Within MS1, Fe2Co3 (I4/mmm) is found to have a density of states within about 0.2 eV of the Fermi level of 0.377 states/eV per atom, a spin polarisation near the Fermi level of -22.57 % and a largest spin moment on one atom of 2.835 μB.